{"compound": "rhombohedral potassium hexafluoroiridate(V)", "space_group": "R-3m, #166", "system": "(11-20) surface plane, 11.4 Å thick film", "method": "DFT (LDA)", "WF [eV]": 6.94}
{"compound": "IrNiCu2", "space_group": "P4mm", "system": "(110) surface, 5.5 Å film", "method": "MGGAC", "WF [eV]": 4.92}
{"compound": "tetragonal BaMnRhP2(100)", "space_group": "I-4m2, #119", "system": "7.8 Å thick film", "method": "DFT-r2SCAN", "remark": "doubtful", "WF [eV]": 3.55}
{"compound": "orthorhombic Ca3Al2Si2(010)", "space_group": "Immm, #71", "system": "4.5 Å thick film", "method": "DFT (LDA)", "WF [eV]": 2.58}
{"compound": "tetragonal LaRhNiP2(100)", "space_group": "P4/nmm, #129", "system": "12.2 Å thick film", "method": "HISS", "WF [eV]": 3.89}
{"compound": "HfTiSe2Te2", "space_group": "Cm", "system": "sheet, 1 layer", "method": "DFT-PBEsol", "remark": "doubtful", "WF [eV]": 5.12}
{"compound": "monoclinic PtPdSi2(010)", "space_group": "P2_1/m, #11", "system": "5.3 Å thick film", "method": "DFT (LDA)", "WF [eV]": 4.82}
{"compound": "trigonal FePd2O6", "space_group": "P-31m, #162", "system": "sheet, 2L", "method": "DFT-r2SCAN", "WF [eV]": 7.20}
{"compound": "rhombohedral MgY3N(10-10)", "space_group": "R-3c, #167", "system": "7.9 Å thick film", "method": "DFT-r2SCAN", "WF [eV]": 2.87}
{"compound": "tetragonal Ta3Au2(001)", "space_group": "I4/mmm, #139", "system": "15.2 Å thick film", "method": "DFT-HSE06", "WF [eV]": 4.97}
{"compound": "tetragonal Sr3Au2Sn(110)", "space_group": "P4/mmm, #123", "system": "8.0 Å thick film", "method": "DFT-r2SCAN", "WF [eV]": 2.74}
{"compound": "tetragonal LaPtAuAl2(100)", "space_group": "P4/nmm, #129", "system": "8.7 Å thick film", "method": "GAM", "WF [eV]": 3.72}